Calculated properties

DFT (r2SCAN) predicts that the (11-20) surface of ZrV2CN2 in P3m1 (4.5 Å film) has a density of states within about 0.2 eV of the Fermi energy of 0.546 states/eV per atom.